AlN(10-10) fully covered with Al-NH₂ and N-H groups (one NH₂ per top Al, one H per top N), N atom (in C2H8AlN2; bonded to 2 H and N; accepting an H bond from N) of the adsorbed product of the step N-AlEt2* + N2H4 → N-AlEt(NHNH2)* + C2H6 (earlier: AlEt3 monomer binds at N-H and loses Et as C2H6), coverage 1.08 per nm²
functional: PBEsol ΔSCF on r2SCAN+rVV10 geometries
remark: its lab check passed, but had no case like this; the product may have lower forms
core-level N 1s binding energy (from the vacuum level of the adsorbate-free surface, calibrated to one measured line): 404.04 eV
core-level N 1s binding-energy shift (relative to the substrate's own line): 3.10 eV

β-Si3N4(0001) with 6.0 NH2 and 6.0 NH per nm², surface N atom (bonded to 2 H and 2 Si; donating 2 H bonds to N; 1.4 Å below the adsorbate-free surface's top heavy atom) beside the adsorbed product of the step N-WCl4* + N2H4 → N-WCl3(NHNH2)* + HCl (earlier: WCl5 binds at N-H and loses Cl as HCl), coverage 0.67 per nm²
functional: HSE06 ΔSCF on r2SCAN+rVV10 geometries
remark: its lab check passed, but had no case like this; the product may have lower forms
core-level N 1s binding energy (from the vacuum level of the adsorbate-free surface, calibrated to one measured line): 402.92 eV
core-level N 1s binding-energy shift (relative to the substrate's own line): 2.48 eV

Ru(0001)-p(2×2)-O (θ = 1/4, hcp sites), N atom (bonded to 2 C and Hf, and to Ru of the surface; one of 2 alike) of intact adsorbed Hf(NEtMe)4, coverage 0.57 per nm²
functional: RPBE ΔSCF on r2SCAN+rVV10 geometries
remark: its lab check passed, but had no case like this
core-level N 1s binding energy (from the Fermi level, calibrated to one measured line): 397.98 eV